First-principles data

RuCu3Zn4 in P4/mmm by DFT-r2SCAN → ε2^inter(3 eV) 10, ε2^inter(5 eV) 8.5